DFT results

Q: What does PET-OMAD-S (machine-learned potential) give for MoRu11 (space group R32, No. 155)?
A: The C44 is 163.7 GPa.

Q: What does PBE give for wurtzite AsIn (space group P63mc, No. 186) (remark: doubtful)?
A: The C44 is 19.90 GPa, the ν_H is 0.294, the empirical Vickers hardness estimate is 3.493 GPa, the aggregate compressional wave velocity V_P is 3.858 km s⁻¹, the polycrystalline transverse sound velocity is 2.085 km s⁻¹ and the Debye temperature derived from elastic moduli is 223.9 K.
In experiments on AsIn (F-43m), the Poisson's ratio is 0.3, the Knoop hardness is 381 kgf/mm² (300 K), the longitudinal speed of sound is 4.35 km/s and the transverse speed of sound is 2.35 km/s. In experiments on AsIn (zincblende, F-43m), the Debye temperature is 251 K (calorimetric, low-temperature limit).

Q: What does PET-OMat-S (machine-learned potential) give for N2PbTi (space group R-3m, No. 166)?
A: The C44 is 58.26 GPa, the ν_H is 0.269, the aggregate compressional wave velocity V_P is 5.373 km s⁻¹, the polycrystalline transverse sound velocity is 3.019 km s⁻¹ and the Debye temperature derived from elastic moduli is 422.3 K.

Q: What does MACE-MPA-0 (machine-learned potential) give for K2La2O10Si3 (space group I4/mmm, No. 139)?
A: The C44 is 55.06 GPa, the ν_H is 0.245, the aggregate compressional wave velocity V_P is 6.655 km s⁻¹, the polycrystalline transverse sound velocity is 3.869 km s⁻¹ and the Debye temperature derived from elastic moduli is 559.0 K.

Task: estimate the PBE result for Al2Ga3InSb6 (space group P3m1, No. 156).
Answer: C44 23.26 GPa, ν_H 0.256, empirical Vickers hardness estimate 3.888 GPa, aggregate compressional wave velocity V_P 3.996 km s⁻¹, polycrystalline transverse sound velocity 2.287 km s⁻¹ and Debye temperature derived from elastic moduli 240.4 K

Task: estimate the GFN1-xTB (tight binding) result for InGaAlAs3 (space group P3m1).
Answer: C44 12.63 GPa, ν_H 0.367, empirical Vickers hardness estimate 2.659 GPa, aggregate compressional wave velocity V_P 4.071 km s⁻¹, polycrystalline transverse sound velocity 1.865 km s⁻¹ and Debye temperature derived from elastic moduli 217.4 K

Task: estimate the PET-OMat-S (machine-learned potential) result for Ga2PtRu (space group P4/mmm, No. 123).
Answer: C44 54.29 GPa, ν_H 0.352, aggregate compressional wave velocity V_P 4.582 km s⁻¹, polycrystalline transverse sound velocity 2.192 km s⁻¹ and Debye temperature derived from elastic moduli 301.2 K

Task: estimate the MACE-MPA-0 (machine-learned potential) result for Co4Fe5Pd (space group P4/mmm, No. 123).
Answer: C44 122.4 GPa, ν_H 0.314, aggregate compressional wave velocity V_P 5.946 km s⁻¹, polycrystalline transverse sound velocity 3.096 km s⁻¹ and Debye temperature derived from elastic moduli 448.5 K

Q: What does PET-OMat-S (machine-learned potential) give for AgCl2Li (space group R-3m, No. 166)?
A: The C44 is 1.45 GPa.

Q: What does PBEsol give for Pt (space group Fm-3m)?
A: The C44 is 78.81 GPa, the ν_H is 0.393, the aggregate compressional wave velocity V_P is 4.158 km s⁻¹, the polycrystalline transverse sound velocity is 1.746 km s⁻¹ and the Debye temperature derived from elastic moduli is 238.1 K.
In the lab, it shows a C44 of 76.5 GPa (fcc), a Poisson's ratio of 0.39, a longitudinal speed of sound of 3988 m/s (polycrystal, 293 K), a transverse speed of sound of 1.67 km/s (polycrystal, 293 K) and a Debye temperature of 229 K (calorimetric, low-temperature limit).

Task: estimate the PBE result for Cs (space group Im-3m).
Answer: C44 1.35 GPa and ν_H 0.357
When Cs (Im-3m) is measured, the C44 is 1.48 GPa (bcc, single crystal, 78 K) and the Poisson's ratio is 0.295 (bcc, 298 K).

Task: estimate the PET-MAD-S 1.6+D3(BJ) (machine-learned potential) result for N4Sn3 (space group P31c, No. 159).
Answer: C44 43.40 GPa, ν_H 0.328, empirical Vickers hardness estimate 6.945 GPa, aggregate compressional wave velocity V_P 5.567 km s⁻¹, polycrystalline transverse sound velocity 2.815 km s⁻¹ and Debye temperature derived from elastic moduli 366.5 K
In experiments on N4Sn3 (γ, spinel, Fd-3m), the Vickers hardness is 11 GPa.